According to PBEsol+D3(BJ), In2AlPAs2 (space group Cm, no. 8) has an electron effective mass of 0.04 m₀.
According to r2SCAN, Ba3SrZr2O8 (space group Amm2, no. 38) (remark: doubtful) has an electron effective mass of 0.55 m₀.
According to PBEsol+D3, CsKS3 (space group Cmc2_1, no. 36) has an electron effective mass of 0.65 m₀.
At the PBEsol+D3 level, Cs2CdHgBr6 (space group P-3m1) shows an electron effective mass of 0.42 m₀.
According to r2SCAN, a two-dimensional crystal of Sn2PtS3Se3 (space group Cm, no. 8) (2 layers) (remark: doubtful) has an electron effective mass of 1.79 m₀.
At the PBE+D3(BJ) level, a two-dimensional crystal of Sb2Te3 (space group Pnma, no. 62) (2 layers) (remark: doubtful) shows an electron effective mass of 0.16 m₀.
At the PBEsol level, In2Al3Ga3As8 (space group C2, no. 5) shows an electron effective mass of 0.05 m₀.
At the LDA level, a two-dimensional crystal of Sc2Ge2S5 (space group P-3m1, no. 164) (1 layer) shows an electron effective mass of 0.25 m₀.
At the PBEsol level, Ni4SiGeO8 (space group F-43m) shows an electron effective mass of 0.71 m₀.
At the r2SCAN level, Sr3ZrHf2O9 (space group Cmmm, no. 65) shows an electron effective mass of 0.51 m₀.
According to PBE, Pb2MoWO8 (space group I-4, no. 82) has an electron effective mass of 1.17 m₀.
According to PBE, Au4BrCl3 (space group Imm2, no. 44) has an electron effective mass of 1.20 m₀.
At the PBE+U level, ScLaBiFeO6 (space group R3, no. 146) (remark: not the ground state; doubtful) shows an electron effective mass of 2.71 m₀.
According to r2SCAN, YLuO3 (space group R3c) has an electron effective mass of 0.47 m₀.
According to r2SCAN, InGaO3 (space group R3c, no. 161) has an electron effective mass of 0.21 m₀.
According to PBEsol, YScTaNbO8 (space group P2, no. 3) (remark: doubtful) has an electron effective mass of 2.63 m₀.
According to LDA, a two-dimensional crystal of 1T-HfS2 (space group P-3m1, no. 164) (3 layers) has an electron effective mass of 0.42 m₀.
At the r2SCAN+D3(BJ) level, BiSb5Te9 (space group Cm, no. 8) shows an electron effective mass of 0.12 m₀.
According to PBE+D3(BJ), a two-dimensional crystal of Bi2Te3 (space group R-3m, no. 166) (3 layers) has an electron effective mass of 0.08 m₀.
According to PBE+D3, Li2CdCl4 (space group Fd-3m) has an electron effective mass of 0.41 m₀.
At the LDA level, WSSe (space group P-3m1, no. 164) shows an electron effective mass of 0.53 m₀.
At the LDA level, Mo2Se3Te (space group Cm, no. 8) (remark: doubtful) shows an electron effective mass of 0.53 m₀.
At the BLYP level, LuInScAlO6 (space group R3) shows an electron effective mass of 0.44 m₀.
At the LDA level, PbScAlSnO6 (space group R3) shows an electron effective mass of 1.11 m₀.